- trigonal In4 Sb2 Se9 [No. 165]: AMSET without the carriers' screening of phonons (r²SCAN's bands fitted to HSE06's, with spin-orbit coupling) ratio of POP to total scattering rate for electrons in the pristine crystal at T = 300 K 99 %, n-type power factor anisotropy at 300 K (AMSET, best-axis peak over worst-axis value at the same doping) 1.2, AMSET-calculated best-axis power factor (PF) at 300 K, maximized over electron concentration 3.4 μW/(cm K²), electron conductivity σ<sub>n</sub> at 300 K (10¹⁹ electrons/cm³, AMSET) 323 S/cm, μ<sub>n</sub> from AMSET at 300 K and 10¹⁹ electrons/cm³ 201 cm²/(V s)
- tetragonal Be4 Se1 Te3 [No. 115]: AMSET without the carriers' screening of phonons (r²SCAN's bands fitted to HSE06's, with spin-orbit coupling) ratio of POP to total scattering rate for electrons in the pristine crystal at T = 300 K 68 %, n-type power factor anisotropy at 300 K (AMSET, best-axis peak over worst-axis value at the same doping) 1.7, AMSET-calculated best-axis power factor (PF) at 300 K, maximized over electron concentration 8.9 μW/(cm K²), electron conductivity σ<sub>n</sub> at 300 K (10¹⁹ electrons/cm³, AMSET) 154 S/cm, μ<sub>n</sub> from AMSET at 300 K and 10¹⁹ electrons/cm³ 96 cm²/(V s)
- rhombohedral C60 polymer (carbon): AMSET without the carriers' screening of phonons (r²SCAN's bands fitted to HSE06's, with spin-orbit coupling) ratio of POP to total scattering rate for electrons in the pristine crystal at T = 300 K 22 %, n-type power factor anisotropy at 300 K (AMSET, best-axis peak over worst-axis value at the same doping) 3.4, AMSET-calculated best-axis power factor (PF) at 300 K, maximized over electron concentration 16.8 μW/(cm K²), electron conductivity σ<sub>n</sub> at 300 K (10¹⁹ electrons/cm³, AMSET) 17 S/cm, μ<sub>n</sub> from AMSET at 300 K and 10¹⁹ electrons/cm³ 11 cm²/(V s)
- TlSbP2S6 [P21]: AMSET without the carriers' screening of phonons (r²SCAN's bands fitted to HSE06's, with spin-orbit coupling) ratio of POP to total scattering rate for electrons in the pristine crystal at T = 300 K 98 %, n-type power factor anisotropy at 300 K (AMSET, best-axis peak over worst-axis value at the same doping) 1.6, AMSET-calculated best-axis power factor (PF) at 300 K, maximized over electron concentration 1.8 μW/(cm K²), electron conductivity σ<sub>n</sub> at 300 K (10¹⁹ electrons/cm³, AMSET) 7 S/cm, μ<sub>n</sub> from AMSET at 300 K and 10¹⁹ electrons/cm³ 4 cm²/(V s)
- defect chalcopyrite HgIn2Te4 [I-4]: AMSET without the carriers' screening of phonons (r²SCAN's bands fitted to HSE06's, with spin-orbit coupling) ratio of POP to total scattering rate for electrons in the pristine crystal at T = 300 K 97 %, n-type power factor anisotropy at 300 K (AMSET, best-axis peak over worst-axis value at the same doping) 1.5, AMSET-calculated best-axis power factor (PF) at 300 K, maximized over electron concentration 4.1 μW/(cm K²), electron conductivity σ<sub>n</sub> at 300 K (10¹⁹ electrons/cm³, AMSET) 490 S/cm, μ<sub>n</sub> from AMSET at 300 K and 10¹⁹ electrons/cm³ 306 cm²/(V s)